DFT results

[DFT-PBEsol] Au3Cu5O4 [C2] (remark: doubtful): ΔEf = -0.20 eV atom⁻¹
[PET-OMAD-S (machine-learned potential)] Al3 Ga3 In2 N8 [No. 6]: ΔEf = -0.72 eV atom⁻¹